{"formula": "amorphous In-Ga-Zn oxide (In:Ga:Zn = 1:3:2)", "case": "O atom (bonded to 1 In and 3 Zn at 1.92 to 2.20 Å), defect-free, quenched sample 1", "xc": "HSE06 on r²SCAN geometries", "remark": "such values missed their lab check; a learned potential made the glass", "quadrupole coupling C_Q of ¹⁷O [MHz]": 2.28}
{"formula": "InGaZnO₄ with an amorphous structure", "case": "O atom (bonded to 1 In, 2 Ga and 1 Zn; 3.18 Å from the defect) at an O vacancy holding one H (charge -1; as H on metal; the missing O was bonded to 1 In and 3 Ga; nearest metals Ga at 2.0 Å, Ga at 2.2 Å, Ga at 2.5 Å, In at 2.5 Å and In at 2.9 Å)", "xc": "HSE06 on r²SCAN geometries", "remark": "such values missed their lab check; a learned potential made the glass; metals trap two of the electrons, and in HSE06 such forms are almost never as stable as charge +1", "quadrupole coupling C_Q of ¹⁷O [MHz]": -2.02}
{"formula": "non-crystalline In–Ga–Zn oxide with [In]:[Ga]:[Zn] = 1:1:4", "case": "O atom (bonded to 2 Ga and 1 Zn; 1.82 Å from the defect) at interstitial H (charge -1; as a hydroxyl; nearest metals Ga at 2.4 Å, Zn at 2.5 Å, Zn at 2.6 Å, Ga at 2.8 Å and Ga at 3.0 Å)", "xc": "HSE06 on r²SCAN geometries", "remark": "such values missed their lab check; a learned potential made the glass; it may ionize in a larger cell; metals trap two of the electrons, and in HSE06 such forms are almost never as stable as charge +1", "quadrupole coupling C_Q of ¹⁷O [MHz]": 4.77}
{"formula": "non-crystalline In–Ga–Zn oxide with [In]:[Ga]:[Zn] = 4:2:3", "case": "O atom (bonded to 2 In and 1 Zn at 1.88 to 2.14 Å), undefected host, quenched structure no. 5", "xc": "r²SCAN with semicore states", "remark": "such values missed their lab check; a learned potential made the glass", "quadrupole coupling C_Q of ¹⁷O [MHz]": 4.90}
{"formula": "non-crystalline In–Ga–Zn oxide with [In]:[Ga]:[Zn] = 1:1:2", "case": "O atom (bonded to 1 In and 3 Zn; to 1 In, 1 Ga and 2 Zn without the defect; 2.70 Å from the defect) at an O vacancy holding one H (charge +1; as H on metal; the missing O was bonded to 1 In, 1 Ga and 2 Zn; nearest metals Zn at 1.9 Å, Ga at 1.9 Å, In at 2.2 Å, Zn at 2.4 Å and In at 3.4 Å)", "xc": "LAK on r²SCAN geometries", "remark": "such values missed their lab check; a learned potential made the glass", "quadrupole coupling C_Q of ¹⁷O [MHz]": 1.89}
{"formula": "amorphous In-Ga-Zn oxide (In:Ga:Zn = 1:3:6)", "case": "O atom (neighbours Zn at 1.86 Å (which has 3 O), Zn at 2.00 Å (4 O), Zn at 2.03 Å (4 O), In at 2.17 Å (5 O); 2.91 Å from the defect) at an O vacancy holding one H (charge +1; as H on metal; the missing O was bonded to 1 In and 2 Zn; nearest metals Zn at 1.9 Å, In at 2.1 Å, Zn at 2.4 Å, Zn at 3.0 Å and Zn at 3.0 Å)", "xc": "LAK on r²SCAN geometries", "remark": "such values missed their lab check; a learned potential made the glass", "quadrupole coupling C_Q of ¹⁷O [MHz]": -1.76, "field-gradient asymmetry η": 0.66}
{"formula": "amorphous ternary oxide containing indium and gallium in a mole ratio of 1 to 2", "case": "O atom (bonded to 1 In and 2 Ga; 3.22 Å from the defect) at interstitial H (charge +1; as a hydroxyl; nearest metals Ga at 2.4 Å, Ga at 2.5 Å, In at 2.6 Å, In at 2.9 Å and In at 3.1 Å)", "xc": "r²SCAN", "remark": "such values missed their lab check; a learned potential made the glass", "quadrupole coupling C_Q of ¹⁷O [MHz]": 4.14, "field-gradient asymmetry η": 0.77}
{"formula": "amorphous ternary oxide containing indium and zinc in a mole ratio of 1 to 3", "case": "O atom (bonded to 1 In and 3 Zn; 3.11 Å from the defect) at interstitial H (charge -1; as a hydroxyl; nearest metals In at 2.4 Å, Zn at 2.5 Å, Zn at 2.6 Å, Zn at 2.8 Å and Zn at 2.9 Å)", "xc": "HSE06 on r²SCAN geometries", "remark": "such values missed their lab check; a learned potential made the glass; it may ionize in a larger cell; metals trap two of the electrons, and in HSE06 such forms are almost never as stable as charge +1; includes a lasting rearrangement of the glass", "quadrupole coupling C_Q of ¹⁷O [MHz]": -1.85}
{"formula": "Ga₂O₃ with an amorphous structure", "case": "O atom (bonded to 3 Ga; 2.76 Å from the defect) at interstitial H (charge +1; as a hydroxyl; nearest metals Ga at 2.4 Å, Ga at 2.5 Å, Ga at 2.8 Å, Ga at 3.3 Å and Ga at 3.3 Å)", "xc": "HSE06 on r²SCAN geometries", "remark": "such values missed their lab check; a learned potential made the glass; includes a lasting rearrangement of the glass", "quadrupole coupling C_Q of ¹⁷O [MHz]": 5.25}
{"formula": "amorphous In-Ga-Zn oxide (In:Ga:Zn = 3:1:1)", "case": "O atom (bonded to 1 In, 1 Ga and 2 Zn at 1.95 to 2.13 Å), defect-free, quenched sample 2", "xc": "LAK on r²SCAN geometries", "remark": "such values missed their lab check; a learned potential made the glass", "quadrupole coupling C_Q of ¹⁷O [MHz]": 2.96}
{"formula": "amorphous In-Ga-Zn oxide (In:Ga:Zn = 2:1:3)", "case": "O atom (bonded to 1 In and 3 Zn; 3.05 Å from the defect) at an O vacancy holding two H (charge 0; as two H on metals; the missing O was bonded to 1 In and 2 Zn; nearest metals Zn at 2.2 Å, In at 2.2 Å, Zn at 2.4 Å, In at 2.9 Å and Zn at 3.2 Å)", "xc": "HSE06 on r²SCAN geometries", "remark": "such values missed their lab check; a learned potential made the glass; the sign means little, as η is near 1", "quadrupole coupling C_Q of ¹⁷O [MHz]": 1.68}
{"formula": "non-crystalline In–Ga–Zn oxide with [In]:[Ga]:[Zn] = 5:1:6", "case": "O atom (neighbours Ga at 2.03 Å (which has 5 O), Zn at 2.07 Å (4 O), In at 2.13 Å (6 O), In at 2.25 Å (5 O); 2.52 Å from the defect) at an O vacancy holding two H (charge 0; as two H on metals; the missing O was bonded to 2 In and 1 Ga; nearest metals Ga at 1.8 Å, In at 2.1 Å, Zn at 3.0 Å, In at 3.2 Å and Zn at 3.4 Å)", "xc": "r²SCAN", "remark": "such values missed their lab check; a learned potential made the glass; includes a lasting rearrangement of the glass", "quadrupole coupling C_Q of ¹⁷O [MHz]": -2.19, "field-gradient asymmetry η": 0.32}